{"compound": "CdGeNAs", "space_group": "P3m1, trigonal", "system": "at 3 GPa", "method": "DFT (PBE)", "change in volume [%]": -3.886}
{"compound": "C14 TaCr2", "system": "at 5 GPa", "method": "DFT (PBEsol)", "change in volume [%]": -1.824}
{"compound": "BiAsPI", "space_group": "P3m1, trigonal", "system": "at 0.5 GPa", "method": "DFT (PBEsol)", "change in volume [%]": -1.123}
{"compound": "Zn2SnGeO6", "space_group": "R3, rhombohedral", "system": "at 8 GPa", "method": "DFT (PBE)", "change in volume [%]": -4.706}
{"compound": "hcp Re", "space_group": "P63/mmc, hexagonal", "system": "at 15 GPa", "method": "DFT (r2SCAN)", "change in volume [%]": -3.436}
{"compound": "BaAl2HfO6", "space_group": "P4/mmm, tetragonal", "system": "at 7.5 GPa", "method": "DFT (r2SCAN)", "change in volume [%]": -3.304}
{"compound": "CuPd2AuSn2", "space_group": "P-3m1, trigonal", "system": "at 7.5 GPa", "method": "DFT (r2SCAN)", "change in volume [%]": -5.001}
{"compound": "Li2TaNbO6", "space_group": "R-3, rhombohedral", "system": "at 3 GPa", "method": "DFT (PBE)", "change in volume [%]": -1.997}
{"compound": "Ca2MoFeSi2", "space_group": "P-4m2", "system": "at 1.5 GPa", "method": "DFT (PBEsol)", "change in volume [%]": -2.344}
{"compound": "GeSi5", "space_group": "P3m1, trigonal", "system": "at 1 GPa", "method": "DFT (PBE)", "change in volume [%]": -1.151}
{"compound": "CsW3O9", "space_group": "P6/mmm, hexagonal", "system": "at 7.5 GPa", "method": "DFT (PBEsol)", "change in volume [%]": -3.712}
{"compound": "LaScO3", "space_group": "P3m1, trigonal", "system": "at 3 GPa", "method": "DFT (r2SCAN)", "change in volume [%]": -2.340}
{"compound": "MgCdTe2", "space_group": "P3m1, trigonal", "system": "at 8 GPa", "method": "DFT (PBEsol)", "change in volume [%]": -13.82}
{"compound": "MgSnO2", "space_group": "P4mm", "system": "at 4 GPa", "method": "PBE+D3(BJ)", "change in volume [%]": -11.99}
{"compound": "Ta3Al3C5", "space_group": "P63/mmc, hexagonal", "system": "at 15 GPa", "method": "DFT (PBEsol)", "change in volume [%]": -5.340}
{"compound": "BaSc2SnO6", "space_group": "R32, rhombohedral", "system": "at 8 GPa", "method": "DFT (PBEsol)", "change in volume [%]": -5.588}
{"compound": "Mg3PSb", "space_group": "P3m1, trigonal", "system": "at 6 GPa", "method": "DFT (PBEsol)", "change in volume [%]": -9.033}
{"compound": "L10 MnNi", "system": "at 6 GPa", "method": "DFT (PBE)", "remark": "doubtful: the run may have ended in a false, metastable or unconverged electronic or spin state", "change in volume [%]": -3.744}
{"compound": "ZnZrH6", "space_group": "R-3m", "system": "at 5 GPa", "method": "DFT (PBEsol)", "change in volume [%]": -4.305}
{"compound": "BaSrZr2S6", "space_group": "P-6m2", "system": "at 1 GPa", "method": "DFT (PBE)", "change in volume [%]": -2.235}
{"compound": "MoWO5", "space_group": "I4mm, tetragonal", "system": "at 5 GPa", "method": "DFT (PBE)", "change in volume [%]": -3.837}
{"compound": "InBPSb", "space_group": "R3m", "system": "at 6 GPa", "method": "DFT (PBEsol)", "change in volume [%]": -6.516}
{"compound": "FeCu3Co4Mn4Ni4", "space_group": "I4mm, tetragonal", "system": "at 2.5 GPa", "method": "DFT (PBE)", "change in volume [%]": -1.399}
{"compound": "HgSiN2", "space_group": "P3m1, trigonal", "system": "at 10 GPa", "method": "DFT (PBE)", "change in volume [%]": -6.159}